PBEsol run on Al2CaGeO8Si (space group P3, #143) finished: mean electron mass = 0.47 electron masses
LAK run on Al3NP2 (space group P-4m2, #115) finished: mean electron mass = 0.30 electron masses
mBJ run on ScIn2YN4 (space group C2/m) (remark: doubtful) finished: mean electron mass = 0.79 electron masses
r2SCAN run on AsCaHMg (space group P4/nmm, #129) finished: mean electron mass = 0.39 electron masses